Simulation summary

With r²SCAN + transition-state theory with a kT/h prefactor, we obtain for an O vacancy near the interface of HfO2/SiO2 on Si0.75Ge0.25(001) strained to Si (0.3 Å into the Si0.75Ge0.25 from interface 1, the upper (001) face of Si0.75Ge0.25 against SiO2, total charge 0, reaction: Si-Si + H2S → Si-SH + H-Si) (remark: one path at one site in one model; an end point may not be fully relaxed; more than one step, with one saddle converged; not checked against measurements) an order of magnitude, log10(k/s⁻¹), of the forward rate with zero-point vibrational energy correction at 125 °C of -6.7 and an order of magnitude, log10(k/s⁻¹), of the forward rate with zero-point vibrational energy correction at 400 °C of 1.5. Calculations on oxygen vacancy (V_O) close to the interface between amorphous HfO<sub>2</sub> and amorphous SiO<sub>2</sub> (model 2) (1.2 Å into the amorphous SiO2 from interface 1, total charge 0, reaction: Si-Si + HF → Si-F + H-Si) with r²SCAN+rVV10 + transition-state theory with a kT/h prefactor (remark: one path at one site in one model; an end point may not be fully relaxed; may include a change elsewhere in the stack; the reactants have a lower arrangement; not checked against measurements) yield an order of magnitude, log10(k/s⁻¹), of the forward rate with zero-point vibrational energy correction at 125 °C of -5.2 and an order of magnitude, log10(k/s⁻¹), of the forward rate with zero-point vibrational energy correction at 400 °C of 2.4. With HISS + transition-state theory with a kT/h prefactor, we obtain for a Si dangling bond (backed by three Si, a centre of the Pb family) near the interface of SiO<sub>2</sub>/Si<sub>0.75</sub>Ge<sub>0.25</sub>(110) interface with the Si<sub>0.75</sub>Ge<sub>0.25</sub> strained to Si (0.9 Å into the Si0.75Ge0.25 from interface 1, total charge -1, reaction: Si-H + H in a bond of the channel → bare Si + H2) (remark: one path at one site in one model; the bonds that change differ from those named; the same calculation in HSE06 missed its lab check) an order of magnitude, log10(k/s⁻¹), of the forward rate with zero-point vibrational energy correction at 125 °C of 2.9, an order of magnitude, log10(k/s⁻¹), of the forward rate with zero-point vibrational energy correction at 400 °C of 7.2, a log10 k<sub>r</sub> (s⁻¹, ZPE-corrected, T = 125 °C) of 0.6 and a log10 k<sub>r</sub> (s⁻¹, ZPE-corrected, T = 400 °C) of 5.9. Calculations on a Ga DB (As_2O back-bonded) near Al<sub>2</sub>O<sub>3</sub>/In<sub>0.5</sub>Ga<sub>0.5</sub>As(001) with cation termination (0.5 Å into the In0.5Ga0.5As from interface 2, the lower cation-terminated (001) face of In0.5Ga0.5As against Al2O3, total charge -1, reaction: Ga-H → bare Ga + H in a nearby bond) with r²SCAN + transition-state theory with a kT/h prefactor (remark: one path at one site in one model; the bonds that change differ from those named; not checked against measurements) yield an order of magnitude, log10(k/s⁻¹), of the forward rate with zero-point vibrational energy correction at 125 °C of -2.1, an order of magnitude, log10(k/s⁻¹), of the forward rate with zero-point vibrational energy correction at 400 °C of 4.2, a log10 k<sub>r</sub> (s⁻¹, ZPE-corrected, T = 125 °C) of 8.7 and a log10 k<sub>r</sub> (s⁻¹, ZPE-corrected, T = 400 °C) of 10.6.